Hf2IrPd (Fm-3m, no. 225), on the lattice of Hf2MnPd / PET-OMat-S (machine-learned potential) / lowest optical phonon at the zone centre (negative if imaginary): 59.46 cm⁻¹
NbSiC2 (P63mc, no. 186) / PBEsol / elastic constant C33: 395.1 GPa / elastic constant C44: 42.51 GPa / Poisson's ratio (Hill average): 0.320 / longitudinal speed of sound in a polycrystal: 7.905 km/s / transverse speed of sound in a polycrystal: 4.065 km/s / elastic Debye temperature: 589.7 K
Mg2SeTe (R3m, no. 160), -1.2% biaxial strain in the (0001) plane / HSE12 / computed smallest direct gap: 2.844 eV / energy relative to the unstrained cell: 2.171 meV/atom / mean in-plane stress, positive in tension: -0.971 GPa
CaPbF6 (R-3, no. 148) / SevenNet-0 (machine-learned potential) (remark: doubtful: it relaxed to a cell whose proportions differ from the given one's by over 8%) / elastic constant C44: 26.88 GPa / Poisson's ratio (Hill average): 0.126 / longitudinal speed of sound in a polycrystal: 2.981 km/s / transverse speed of sound in a polycrystal: 1.950 km/s / elastic Debye temperature: 237.7 K